Simulation summary

[PBE] hexagonal InAlTe3 (P63/mmc), under an applied pressure of 6 GPa: volumetric strain = -10.47 %
[r2SCAN] NiTe, 2D sheet, ε_biax = +2.4% in plane (remark: doubtful): energy relative to the unstrained structure = 5.003 meV atom⁻¹